Task: estimate the r2SCAN meta-GGA result for Y2ON (space group R-3m).
Answer: net moment 0.00 μB/atom